First-principles data

crystal	symmetry	case	theory	calculated max. energy gap near E_F [eV]	calculated ε(lowest unoccupied) − ε(highest occupied) [eV]
ZnNaP	P4/nmm	point defect V_P[0], 24-atom cell	PBE	0.322	0.000
Sn2GeSiO8	Cmm2	Bi substituting for Sn (site 1 of 2), 1 in 8	r2SCAN	0.599	0.000